crystal	symmetry	case	method	remark	result
RhPO4(1 1 0) slab	C2/m	-	DFT-r2SCAN	-	E_vac − E_VBM 5.99 eV
Ba3Y2O6(0 0 1) slab	I4/mmm	-	the study of adsorption in HSE06+D4 (starting from r²SCAN's structures)	-	energy of adsorption of CO from the D4-corrected HSE06 hybrid functional -1.26 eV
TiTaAl2(1 2 1) slab	Pmmn	-	DFT-r2SCAN	-	E_vac − E_F 4.28 eV
In7AsP6	R3	-	r²SCAN+rVV10	-	formation enthalpy -0.35 eV atom⁻¹
HfSiO4(1 0 0) slab	I4_1/amd	-	r²SCAN+rVV10	-	E_vac − E_VBM 7.81 eV
Li3CuAl2O4F2	P6_3/mmc	-	DFT-r2SCAN	-	atomic volume 8.6 Å^3/atom
K2PtAu3(10-11) slab	R-3m	-	RPBE	-	non-dissociative O2 adsorption energy with the RPBE functional -0.70 eV
VSbO5	P2_12_12_1	-	r²SCAN+U	-	theoretical E_g 2.94 eV
Fe2P-type CoNiP	-	-	DFT-r2SCAN	-	atomic volume 10.5 Å^3/atom
GaAl3N4	Pm	-	DFT-HSE06	-	atomic volume 10.6 Å^3/atom
Ti3Os2SnO	Fd-3m	-	DFT-r2SCAN	-	atomic volume 14.6 Å^3/atom
BaCa2Pb4S7	C2/m	-	DFT-HSE06	-	theoretical E_g 2.36 eV
GePBr	Pnma	antisite Ge on the P sublattice (Ge_P)	the study of a defect (r²SCAN+rVV10, against HSE06's band edges)	-	mid-gap defect formation energy in the most favourable chemical-potential limit 1.18 eV
Y4O3N2	Cmcm	-	DFT-r2SCAN	-	net magnetic moment μ 0.00 Bohr magnetons per atom
Mg2PI	Pna21	(110) surface	DFT-r2SCAN	perhaps lowered by a distortion	surface energy 0.42 J/m2
Ti6NiPd	P4mm	-	DFT-r2SCAN	-	elastic shear modulus 47 GPa; elastic modulus 127 GPa